Simulation summary

- tetragonal La<sub>2</sub>Zn<sub>4</sub>Al<sub>3</sub>Ge in P-4m2: r2SCAN average volume of lanthanum atoms by Bader partitioning 23.2 Å3, average volume of zinc atoms by Bader partitioning 21.3 Å3, average volume of aluminum atoms by Bader partitioning 14.8 Å3, average volume of germanium atoms by Bader partitioning 22.9 Å3